First-principles data

With hybrid DFT (HSE06), we obtain for the ordered Zr0.75Ti0.25Rh (110) surface (P4/mmm, no. 123) (6.6 Å film) (remark: doubtful: it includes the strain energy of another functional's geometry) a surface formation energy of 1.6 J m⁻².